{"formula": "TbB2C2", "sg": "P4/mbm", "xc": "r²SCAN", "remark": "4f moments left out", "net magnetic moment [μB per atom]": 0.00}
{"formula": "ThMn7Pt23Au", "sg": "Amm2", "xc": "r²SCAN", "net magnetic moment [μB per atom]": 1.02}
{"formula": "MnFeNi4Rh2", "sg": "P4mm", "xc": "r²SCAN", "net magnetic moment [μB per atom]": 1.31}
{"formula": "monoclinic dibarium titanate", "xc": "r²SCAN", "net magnetic moment [μB per atom]": 0.00}
{"formula": "Y3Au4Zn2", "sg": "Amm2", "xc": "r²SCAN", "net magnetic moment [μB per atom]": 0.00}
{"formula": "LiCaLu31O46", "sg": "P1", "xc": "r²SCAN", "net magnetic moment [μB per atom]": 0.00}
{"formula": "BaY5O8", "sg": "Pmn2_1", "xc": "r²SCAN", "remark": "the magnetic order is undecided", "net magnetic moment [μB per atom]": 0.07}
{"formula": "Te3SO12", "sg": "P-1", "xc": "r2SCAN+D4", "net magnetic moment [μB per atom]": 0.00}
{"formula": "Ta2CoAl3", "sg": "R-3m", "xc": "r²SCAN", "net magnetic moment [μB per atom]": 0.00}
{"formula": "HfCu6Zn2Al2Si2", "sg": "Immm", "xc": "r²SCAN", "net magnetic moment [μB per atom]": 0.00}
{"formula": "Ba2Bi2O5", "sg": "P2_1/c", "xc": "r²SCAN", "net magnetic moment [μB per atom]": 0.00}
{"formula": "Hf3Al3C5", "sg": "P6_3/mmc", "xc": "r²SCAN", "net magnetic moment [μB per atom]": 0.00}
{"formula": "Ba2CaIn2O6", "sg": "I4/mmm", "xc": "HSE06", "net magnetic moment [μB per atom]": 0.00}
{"formula": "InAsSe3", "sg": "Cmc2_1", "xc": "HSE06+D3", "net magnetic moment [μB per atom]": 0.00}
{"formula": "Fe2Ga5Si", "sg": "Pnnm", "xc": "r²SCAN", "net magnetic moment [μB per atom]": 0.12}
{"formula": "Sr7ZnMn16F48", "sg": "P3", "xc": "HSE06", "remark": "the magnetic order is undecided", "net magnetic moment [μB per atom]": 0.97}